Q: What does PBEsol ΔSCF on r²SCAN geometries give for a Zr atom (bonded to 1 H at 1.91 Å and 7 O at 2.11 to 2.44 Å; bonded to the added H; 2.8 Å into the orthorhombic Hf0.5Zr0.5O2 from the electrode's outer plane that the polarization points away from) at interstitial H (2.2 Å into the orthorhombic Hf0.5Zr0.5O2 from the electrode's outer plane that the polarization points away from) in a stack of TiN(111)/orthorhombic Hf0.5Zr0.5O2/TiN(111) stack with 5.6 additional O atoms per nm² (remark: atoms' shifts narrowly missed their lab check; one small model of the interface; the oxide has a head-to-head domain wall; a final state screened by an electron from the metal, up to 1 eV under the poorly screened one; the oxide's binding energies are probably too high)?
A: The Zr 3d BE shift vs. ZrF4(g) (solid from E_F, gas from E_vac) is -9.04 eV.

Task: estimate the PBEsol ΔSCF on r²SCAN geometries result for a Zr atom (bonded to 4 O at 1.93 to 2.14 Å and 2 Pt at 2.78 to 2.93 Å; 2.3 Å into the amorphous ZrO2 from the electrode's outer plane) in a stack of amorphous ZrO2 between Pt(111) electrodes (remark: atoms' shifts narrowly missed their lab check; one small model of the interface; the oxide's binding energies are probably too high).
Answer: Zr 3d BE shift vs. ZrF4(g) (solid from E_F, gas from E_vac) -10.30 eV

Q: What does PBEsol ΔSCF on r²SCAN geometries give for a Zr atom (bonded to 6 O at 2.00 to 2.46 Å and 1 Cl at 2.47 Å; bonded to the added Cl; 3.4 Å into the monoclinic ZrO2(010) from the electrode's outer plane) at Cl on O's site (2.1 Å into the monoclinic ZrO2(010) from the electrode's outer plane) in a stack of m-phase ZrO2(010) film between TiN(001) contacts with 5.5 added oxygen atoms per square nanometer (remark: atoms' shifts narrowly missed their lab check; one small model of the interface; a final state screened by an electron from the metal, up to 1 eV under the poorly screened one; the oxide's binding energies are probably too high)?
A: The Zr 3d BE shift vs. ZrF4(g) (solid from E_F, gas from E_vac) is -9.05 eV.

Task: estimate the PBEsol ΔSCF on r²SCAN geometries result for a Zr atom (bonded to 6 O at 2.07 to 2.40 Å; 3.1 Å into the orthorhombic Hf0.5Zr0.5O2 from the electrode's outer plane that the polarization points away from) in a stack of orthorhombic Hf0.5Zr0.5O2 sandwiched between W(001) electrodes (remark: atoms' shifts narrowly missed their lab check; one small model of the interface; a final state screened by an electron from the metal, up to 1 eV under the poorly screened one; the oxide's binding energies are probably too high).
Answer: Zr 3d BE shift vs. ZrF4(g) (solid from E_F, gas from E_vac) -9.31 eV